1. intermetallic Cu₃In₂ (Fddd): r²SCAN crystal density 8.470 g/cm3, average distance from each atom to its closest neighbor 2.602 Å, lattice constant a 3.026 Å, cell length b 9.199 Å, unit cell dimension c 23.68 Å, average nearest-neighbor distance at the 8-coordinate Cu site 2.724 Å
2. intermetallic NiCuIn₂ (P6̄m2): r²SCAN crystal density 8.683 g/cm3, average distance from each atom to its closest neighbor 2.680 Å, lattice constant a 3.084 Å, unit cell dimension c 8.169 Å, average nearest-neighbor distance at the 12-coordinate Ni site 2.867 Å
3. CsLuZnF6 (P312): GGA-PBEsol crystal density 4.609 g/cm3, average distance from each atom to its closest neighbor 2.164 Å, lattice constant a 5.652 Å, unit cell dimension c 6.345 Å, average nearest-neighbor distance at the 6-coordinate Lu site 2.138 Å
4. scandium selenide (ScSe₄) (P4/mcc): r²SCAN crystal density 4.943 g/cm3, average distance from each atom to its closest neighbor 2.489 Å, lattice constant a 5.799 Å, unit cell dimension c 7.209 Å, average nearest-neighbor distance at the 7-coordinate Se site 2.944 Å
5. BaSrCa₂P₂O (I4mm): r²SCAN crystal density 3.670 g/cm3, average distance from each atom to its closest neighbor 2.671 Å, lattice constant a 4.613 Å, unit cell dimension c 16.29 Å, average nearest-neighbor distance at the 9-coordinate P site 3.228 Å
6. vanadium tin sulfide (V₂Sn₃S₁₀) (C2/m): r2SCAN+D3(BJ) crystal density 4.065 g/cm3, average distance from each atom to its closest neighbor 2.418 Å, lattice constant a 13.20 Å, cell length b 3.491 Å, unit cell dimension c 13.82 Å, lattice parameter β (conventional cell) 93.58 °
7. hafnium zinc oxide (Hf₃ZnO) (Cmcm): r²SCAN crystal density 12.67 g/cm3, average distance from each atom to its closest neighbor 2.358 Å, lattice constant a 3.351 Å, cell length b 11.06 Å, unit cell dimension c 8.726 Å, average nearest-neighbor distance at the 6-coordinate Zn site 2.768 Å
8. low cristobalite (silica): GGA-PBEsol crystal density 2.224 g/cm3, average distance from each atom to its closest neighbor 1.620 Å, lattice constant a 5.049 Å, unit cell dimension c 7.041 Å, shortest distance between silicon and a neighbouring atom 1.620 Å [observed: density = 2.3 g/cm³ (cristobalite, listed as specific gravity), a = 4.97, c = 6.93 Å (α-cristobalite, 298 K)]
9. intermetallic Ti₅CoZn₄ (P4/mmm): r²SCAN crystal density 6.318 g/cm3, average distance from each atom to its closest neighbor 2.663 Å, lattice constant a 3.059 Å, unit cell dimension c 15.72 Å, average distance from the Ti site to its first coordination shell 2.761 Å
10. C₂₆H₁₆Te₂ (P2/c): r2SCAN+D3(BJ) crystal density 1.932 g/cm3, average distance from each atom to its closest neighbor 1.200 Å, lattice constant a 18.31 Å, cell length b 6.336 Å, unit cell dimension c 8.837 Å, lattice parameter β (conventional cell) 101.9 °
11. S (sulfur) (Cmme): HSE06+D3 crystal density 2.046 g/cm3, average distance from each atom to its closest neighbor 1.860 Å, lattice constant a 3.850 Å, cell length b 10.11 Å, unit cell dimension c 5.350 Å, average distance from the S site to its first coordination shell 1.860 Å [observed: S (rhombic α, Fddd): density = 2.07 g/cm³ (293 K)]
12. intermetallic TaSn (P6₃/mmc): r²SCAN crystal density 9.120 g/cm3, average distance from each atom to its closest neighbor 2.739 Å, lattice constant a 4.796 Å, unit cell dimension c 5.478 Å, average nearest-neighbor distance at the 4-coordinate Ta site 2.754 Å
13. GaSc4N5 (R-3m): r²SCAN crystal density 4.801 g/cm3, average distance from each atom to its closest neighbor 2.220 Å, lattice constant a 3.162 Å, unit cell dimension c 38.29 Å, average nearest-neighbor distance at the 6-coordinate Ga site 2.173 Å
14. MgAl₂GeO₆ (R3̄): HSE crystal density 4.121 g/cm3, average distance from each atom to its closest neighbor 1.881 Å, lattice constant a 4.850 Å, unit cell dimension c 14.65 Å, average nearest-neighbor distance at the 3-coordinate Al site 1.849 Å
15. Sc3PtGaAl2SnGe (Ima2): r²SCAN crystal density 6.432 g/cm3, average distance from each atom to its closest neighbor 2.677 Å, lattice constant a 8.231 Å, cell length b 11.82 Å, unit cell dimension c 6.846 Å, average nearest-neighbor distance at the 9-coordinate Pt site 2.669 Å
16. ruthenium titanium niobium nitride (RuTi₂NbN₄) (R3m): r²SCAN crystal density 7.171 g/cm3, average distance from each atom to its closest neighbor 2.102 Å, lattice constant a 3.095 Å, unit cell dimension c 28.95 Å, average nearest-neighbor distance at the 6-coordinate Ru site 2.160 Å